DFT results

the reaction Mo(PhMe)* + O* → Mo* + cyclo[C(CH3)(O)CHCHCHCHCH]* on Mo(110) was studied in RPBE//rev-vdW-DF2 (remark: this method puts whole depositions too far uphill), where its reaction energy (each species adsorbed separately) equals 1.59 eV.
Within optB88-vdW//rev-vdW-DF2, the elementary step Ru(OH)* + * → Ru* + OH* on Ru(10-15) (remark: this method puts whole depositions too far uphill) is found to have a reaction energy (each species adsorbed separately) of -0.10 eV.
The reaction [C4H9S]* + Ru(tmm)(CO)3 → [C4H9S]Ru(tmm)(CO)2* + CO (Ru(tmm)(CO)3 = tricarbonyl(trimethylenemethane)ruthenium) at a full inhibitor layer of butanethiol (bound by BuSH + OH* → C4H9S* + H2O; 3.3 per nm²) on amorphous HfO2 with 6.7 OH per nm² (1.19 nm² cell) was studied in ωB97M-V//r²SCAN+rVV10 (remark: not checked against measurements; one patch of a glass that a learned potential made), where its reaction energy (from the separated reactants to the adsorbed products) equals -0.04 eV and its reaction energy (from the separated reactants to the separated products) equals -0.03 eV.
The reaction Mo(CO)6 → Mo(CO)5* + CO* at a full inhibitor layer of 2,2,6,6-tetramethyl-3,5-heptanedione (enol) (bound by Hthd → C11H19O2* + ½ H2; 1.3 per nm²) on bare (110) face of tungsten (A = 1.48 nm² per cell) was studied in optB88-vdW//r²SCAN+rVV10 (remark: not checked against measurements), where its reaction energy (from the separated reactants to the adsorbed products) equals -2.87 eV.
Within optB88-vdW//rev-vdW-DF2, the conversion of adsorbed H2O2 and adsorbed chlorine into adsorbed OOH and adsorbed HCl on Ir(111) (remark: not checked against measurements) is found to have a reaction energy (each species adsorbed separately) of 1.04 eV.
Within optB88-vdW//r²SCAN+rVV10, the reaction O-[C3H9Si]* + SiH2(NEt2)2 → O-SiH2(NEt2)* + [C3H9Si]NEt2 (SiH2(NEt2)2 = bis(diethylamino)silane) at a full inhibitor layer of (dimethylamino)trimethylsilane (bound by SiMe3(NMe2) + H* → SiC3H9* + C2H7N; 2.8 per nm²), less one molecule per cell, on a-SiO2 (4.1 OH/nm²) (A = 1.45 nm² per cell) (remark: not checked against measurements; one patch of a glass that a learned potential made; the slab has a lower form) is found to have a reaction energy (from the separated reactants to the adsorbed products) of 0.04 eV and a reaction energy (from the separated reactants to the separated products) of 0.08 eV.
Within ωB97M-V//r²SCAN+rVV10 with a CCSD(T) cluster correction, the etch step (*Ge)(*Si)(*SiH)SiH + H(g) → (*Ge)(*Si)SiH2 + *SiH• (H• breaking the Si-Si dimer bond; Ge in place of one of the site's Si neighbours) on H-terminated Si(100)-(2×1), one H per dimer atom (surface area of 1.18 nm² per cell) (remark: not checked against measurements) is found to have a reaction energy (from the separated reactants to the product) of -1.24 eV.
Within RPBE//rev-vdW-DF2, cleavage of hydrogen from surface-bound CH2C(CH2)NH2, with CH2C(CH2)NH and H both staying adsorbed, on CoSi2(111) terminated by silicon (remark: not checked against measurements) is found to have a reaction energy (each species adsorbed separately) of -0.02 eV.
The reaction N-H* + HfCp2Cl2 → N-Hf(C5H5)2Cl* + HCl (HfCp2Cl2 = dichlorobis(cyclopentadienyl)hafnium) at a full inhibitor layer of acetic acid (bound by AcOH + NH2* → C2H3O2* + NH3; 4.3 per nm²) on a-Si3N4 with 4.3 NH2/nm² and 4.3 NH/nm² (A = 1.16 nm² per cell) was studied in ωB97M-V//r²SCAN+rVV10 (remark: not checked against measurements; its edge-sharing tetrahedra may be unusually reactive; one patch of a glass that a learned potential made; the slab has a lower form), where its reaction energy (from the separated reactants to the separated products) equals 1.80 eV.
the reaction Al(CH3CH(CH2)CH3)(N(CH3)2)* → Al(N(CH3)2)* + CH3CH(CH2)CH3* on Al-terminated γ-TiAl(110) was studied in optB88-vdW//rev-vdW-DF2 (remark: this method puts whole depositions too far uphill), where its reaction energy (each species adsorbed separately) equals 0.87 eV.
Within r²SCAN+rVV10//rev-vdW-DF2, the reaction Pt(CH2)(CH3)2(Cp)* → Pt(CH3)2(Cp)* + CH2* on Si-terminated PtSi(011) (axes b < a < c) (remark: this method puts whole depositions too far uphill) is found to have a reaction energy (each species adsorbed separately) of 0.13 eV.
Within optB88-vdW//rev-vdW-DF2, the reaction CH3NH2* → CH3NH* + H* on Al/Sc-terminated Al3Sc(111) (remark: not checked against measurements) is found to have a reaction energy (each species adsorbed separately) of -0.37 eV.
Within r²SCAN on r²SCAN+rVV10 geometries, the reaction As-Se + H2O → As-OH + H-Se of one molecule with one As-Se bond in glassy As2Se3 (average of 3 typical bonds) (remark: the same calculation in r2SCAN+rVV10 missed its lab check on reaction energies; a learned potential made the glass; at some sites the attacked bond doesn't fully break) is found to have a reaction energy (from the free gas and the empty glass, negative if favourable) of 0.91 eV.
the reaction CH3N(CH2)CH3* → CH3N(CH)CH3* + H* on Cu(111) was studied in rev-vdW-DF2 (remark: not checked against measurements), where its reaction energy (each species adsorbed separately) equals 0.52 eV.
the conversion of adsorbed RhCl(CO)2 and adsorbed silicon into adsorbed Rh(CO)2 and adsorbed SiCl on Rh(111) was studied in RPBE//rev-vdW-DF2 (remark: this method puts whole depositions too far uphill), where its reaction energy (each species adsorbed separately) equals -0.58 eV.
Within rev-vdW-DF2, the reaction Ta(N(CH3)2)3(NH2)* → Ta(N(CH3)2)3* + NH2* on N-terminated ε-TaN(10-11) (remark: this method puts whole depositions too far uphill) is found to have a reaction energy (each species adsorbed separately) of -0.55 eV.